Al5CoSc3 in Amm2, Ni_Co defect, 1 of 4 replaced by HSE → substitutional energy -1.00 eV
MnTi2Se4S2 in C2/m by rVV10 → net spin moment 0.32 μB/atom
AlIr2Mo(110) surface in P4/mmm, d_slab = 8.0 Å by DFT-LDA → N(E) within ~0.2 eV of E_F 0.785 states/eV per atom
scheelite-type LuVO4 in I41/a by sX-LDA → calculated band-gap energy 4.28 eV [experimental value: LuVO4 (I41/amd): band gap 3.8 eV (single crystal)]
CdTe in Pbca, (010) surface, 18.4 Å film by r²SCAN+D3(BJ) (remark: doubtful: it includes the strain energy of another functional's geometry) → surface energy σ 0.27 J/m^2
Th2NBiO in I-4m2 by MACE-MPA-0 (machine-learned potential) → elastic stiffness c44 31.47 GPa, polycrystalline Poisson's ratio ν (Hill average) 0.288, speed of sound (longitudinal, polycrystalline) 3.740 km/s, polycrystalline transverse sound velocity 2.040 km/s, θ_D from elastic constants 243.5 K
Sn2Ca4N(001) surface in I41/amd, d_slab = 7.2 Å by HSE → calculated band-gap energy 0.00 eV
Ge9Si in I-4, Sn_Si defect, 1 of 4 replaced by HSE → calculated widest band gap in the vicinity of the Fermi level 0.788 eV, calculated gap between the highest occupied and lowest unoccupied levels 0.788 eV
Ag9Zn2Al in P4/mmm, neutral Zn-on-Ag antisite (site 2 of 4), 24-atom cell by r²SCAN → average outward relaxation of the first-neighbor shell around the defect -0.020 angstrom, largest displacement magnitude among host-lattice atoms 0.081 angstrom
InSc6YN8 in P4/mmm, neutral V_Sc defect (site 3 of 3), simulation box of 32 atoms by HSE → calculated gap between the highest occupied and lowest unoccupied levels 0.000 eV, largest local spin magnetic moment μ_spin 0.302 μB
NiSrF6(11-20) surface in R-3m, d_slab = 10.7 Å by r²SCAN+rVV10 → CBM depth below vacuum 7.55 eV
PbIn2F4 in I4/mmm by HSE → calculated smallest direct gap 2.594 eV
Ti3S in Cmcm by r²SCAN → ΔE_f -0.94 eV/atom
Ga5AlAs2Sb4 in Pm by MACE-MPA-0+D3(BJ) (machine-learned potential) → shear modulus (VRH average) 26.84 GPa, Hill Young's modulus E_H 69.59 GPa, polycrystalline Poisson's ratio ν (Hill average) 0.296, Vickers hardness H_V from an empirical formula 4.053 GPa
Ti6CO2 in Pnnm by GGA-PBEsol → V/N 12.1 Å³/atom
Nb3MoS7Se in R3m, neutral S vacancy (site 4 of 7), 36-atom cell by rVV10 → N(E) within ~0.4 eV of E_F 0.541 states/eV per atom
Sn3Ag5Au3Pd in P3m1 by HISS → N(E) within ~0.4 eV of E_F 0.277 states/eV per atom
MgHf2In3 in P4/mmm by vdW-DF3-opt1 (remark: doubtful: it includes the strain energy of another functional's geometry) → ΔE_f -0.16 eV/atom
MnPd2Pt2Zn3 in Pmmm by HSE → calculated band-gap energy 0.00 eV
AlGa2CrO6 in R3, neutral V_Ga defect (site 2 of 2), simulation box of 40 atoms by r²SCAN → total magnetic moment per cell 9 μB, largest local spin magnetic moment μ_spin 2.180 μB
GaAlGe in F-43m, (110) surface, 8.8 Å film by r²SCAN → surface energy σ 0.68 J/m^2
Hg2ZnSTe2 in P3m1, (11-20) surface, 6.5 Å film by HSE → calculated smallest direct gap 1.758 eV
cubic Laves phase Co2Ti, Au_Co defect, 1 of 16 replaced by HSE (remark: doubtful: it includes the strain energy of another functional's geometry) → substitutional energy -9.43 eV
PtYCa2Sr in P4/mmm by r²SCAN → length of lattice vector a 5.760 angstrom, lattice constant c 5.471 angstrom
paratellurite (TeO2), (101) face, d_slab = 12.2 Å by DFT-LDA → ionization energy 6.38 eV
ZrSc2N3, (001)-oriented film, roughly 10 Å in thickness, a {110} face of the cubic parent, outermost scandium substituted with indium by GGA-PBEsol → mean nearest-neighbor separation 2.188 angstrom, height difference Δz between the highest and lowest atoms 8.567 angstrom, nearest-neighbor distance between a substituted site and the rest of the film 2.283 angstrom
Yb2Co3NiSi4 in C222 by r²SCAN → ΔE_f -0.68 eV/atom
MgZr3Ir2NiAl2 in Amm2 by r²SCAN (remark: doubtful: the k-mesh, or the interpolation on it, may be too coarse) → length of lattice vector a 3.525 angstrom, cell length b 12.30 angstrom, lattice constant c 7.160 angstrom
LaAlPb2 in P-3m1 by PBEsol+SOC → N(E) within ~0.4 eV of E_F 0.558 states/eV per atom
CsB3H3 in Fm-3m, Si substituting for B, 1 in 24 by TM → total magnetic moment per cell 0.993 μB, largest local spin magnetic moment μ_spin 0.069 μB
IrMnCaGe2 in I-4m2 by r²SCAN+rVV10 → V/N 17.6 Å³/atom
TiIn3Sc3Se8 in R-3m, P_Se defect (next to 2 Sc and 1 Ti), with 12.5% phosphorus by r²SCAN → length of lattice vector a 7.701 angstrom, lattice constant c 21.77 angstrom, mean distance between the dopant and its 3 nearest neighbours 2.614 angstrom, relative change in volume per atom -4.150 %